First-principles data

free-standing HfO2 slab (parent phase: tetragonal P42/nmc, orientation: (101), cation layers: 6), indexed on a 3.6 × 3.6 × 5.2 Å cell, with 2 H2O taken up on each face, doped with 1 Si for Hf per 45 Å² cell, dopants in the outermost cation layer at the face with the lower vacuum level before doping | r²SCAN on r²SCAN+rVV10 geometries (remark: the same calculation in r2SCAN+rVV10 missed its lab check; includes the doped film's leaving its phase) | silicon segregation energy ΔE_seg (zero at the film center, negative = more stable) -0.889 eV per Si